Calculated properties

Q: What does PET-OMAD-S (machine-learned potential) give for the neutral Si self-interstitial in ordered Ge0.125Si0.875 (P3m1, No. 156) (32-atom cell, Si-rich)?
A: The defect formation energy is 2.67 eV.

Q: What does PET-OMat-S (machine-learned potential) give for a neutral C vacancy in Ca2Si3C (R32) (24-atom cell, from the pure elements)?
A: The defect formation energy is -0.69 eV.

Q: What does SevenNet-l3i5 (machine-learned potential) give for a neutral As-on-In antisite in Al3InPAs3 (Amm2) (32-atom cell, from the pure elements)?
A: The defect formation energy is 1.14 eV.

Task: estimate the r²SCAN+D3(BJ) result for a neutral Zn vacancy (site 2 of 2) in MgZn2S3 (P3m1) (24-atom cell, from the pure elements) (remark: doubtful: it includes the strain energy of another functional's geometry).
Answer: defect formation energy 4.83 eV

Task: estimate the rev-vdW-DF2 result for a neutral Te-on-Ge antisite (next to 6 Te) in SnGe2SeTe2 (P3m1) (24-atom cell, from the pure elements).
Answer: defect formation energy 1.43 eV

Q: What does optB88-vdW give for a neutral Ga vacancy (site 2 of 3) in InGa5N6 (R3) (24-atom cell, from the pure elements) (remark: doubtful: it includes the strain energy of another functional's geometry)?
A: The defect formation energy is 7.22 eV.

Task: estimate the LDA result for a neutral Sc vacancy in ScAlN2 (R-3m) (under +2% of biaxial strain in the (0001) plane ({111} on the underlying cubic axes), 32-atom cell, from the pure elements).
Answer: defect formation energy 9.68 eV

Q: What does MACE-MPA-0 (machine-learned potential) give for a neutral Si vacancy (next to 4 Si) in ordered Sn0.25Si0.75 (P3m1, No. 156) (36-atom cell, Si-rich)?
A: The defect formation energy is 0.76 eV.

Task: estimate the r2SCAN result for the neutral Se self-interstitial in dipotassium triselenide (K2Se3) (Cc, No. 9) (30-atom cell, K-rich).
Answer: defect formation energy 2.33 eV

Task: estimate the optB88-vdW result for a neutral N vacancy (next to 6 Sc) in ordered Sc0.6In0.4N (R-3m, No. 166) (30-atom cell, from the pure elements) (remark: doubtful: it includes the strain energy of another functional's geometry).
Answer: defect formation energy 4.35 eV

Q: What does PBEsol give for a neutral Li antisite on the Ta site in trilithium tantalate (Li3TaO4) (Pmn2_1, No. 31) (32-atom cell, from the pure elements)?
A: The defect formation energy is 13.20 eV.

Q: What does SevenNet-0+D3(BJ) (machine-learned potential) give for a neutral As antisite on the Sb site (site 2 of 2) in In3As2Sb (P1, No. 1) (24-atom cell, from the pure elements)?
A: The defect formation energy is -0.28 eV.